{"formula": "melt-quenched amorphous C (mass density 3.289 g cm⁻³)", "xc": "r2SCAN+rVV10", "remark": "a learned potential made the glass", "elastic modulus (E) [GPa]": 885, "average coordination number": 3.92, "mean bond length [angstrom]": 1.539, "energy of formation ΔEf [eV per atom]": 0.585, "hydrostatic pressure [GPa]": 3.8}
{"formula": "melt-quenched amorphous C₅₄B₂₆Si₁₁N₉ (mass density 2.165 g cm⁻³)", "xc": "r2SCAN+rVV10", "remark": "a learned potential made the glass", "elastic modulus (E) [GPa]": 202, "average coordination number": 3.38, "mean bond length [angstrom]": 1.615, "energy of formation ΔEf [eV per atom]": 0.210, "hydrostatic pressure [GPa]": -1.7}
{"formula": "melt-quenched amorphous B₃₂C₆₃H₅ (mass density 2.732 g cm⁻³)", "xc": "r2SCAN+rVV10", "remark": "a learned potential made the glass", "elastic modulus (E) [GPa]": 434, "average coordination number": 3.89, "mean bond length [angstrom]": 1.578, "energy of formation ΔEf [eV per atom]": 0.456, "hydrostatic pressure [GPa]": 11}
{"formula": "melt-quenched amorphous B₁₈C₁₄H₅₀N₁₈ (mass density 2.080 g cm⁻³)", "xc": "r2SCAN+rVV10", "remark": "a learned potential made the glass", "elastic modulus (E) [GPa]": 168, "average coordination number": 3.68, "mean bond length [angstrom]": 1.517, "energy of formation ΔEf [eV per atom]": -0.277, "hydrostatic pressure [GPa]": 20}
{"formula": "melt-quenched amorphous C₄₈B₄₂Si₁₀ (mass density 2.847 g cm⁻³)", "xc": "r2SCAN+rVV10", "remark": "a learned potential made the glass", "elastic modulus (E) [GPa]": 368, "mean bond length [angstrom]": 1.667, "energy of formation ΔEf [eV per atom]": 0.305, "hydrostatic pressure [GPa]": 12}
{"formula": "melt-quenched amorphous Si₄₃C₄₀O₉H₈ (at.%, mass density 2.493 g cm⁻³)", "xc": "r2SCAN+rVV10", "remark": "a learned potential made the glass", "elastic modulus (E) [GPa]": 196, "mean bond length [angstrom]": 1.890, "energy of formation ΔEf [eV per atom]": -0.233, "hydrostatic pressure [GPa]": -8.0}
{"formula": "melt-quenched amorphous C₀.₇₅H₀.₂₅ (mass density 2.624 g cm⁻³)", "xc": "r2SCAN+rVV10", "remark": "a learned potential made the glass", "elastic modulus (E) [GPa]": 454, "average coordination number": 3.57, "mean bond length [angstrom]": 1.497, "energy of formation ΔEf [eV per atom]": 0.375, "hydrostatic pressure [GPa]": 17}
{"formula": "melt-quenched amorphous C₆H₂₀N₇Si₆₇ (mass density 2.205 g cm⁻³)", "xc": "r2SCAN+rVV10", "remark": "a learned potential made the glass", "elastic modulus (E) [GPa]": 99.2, "average coordination number": 3.89, "mean bond length [angstrom]": 2.233, "energy of formation ΔEf [eV per atom]": 0.0723, "hydrostatic pressure [GPa]": 0.82}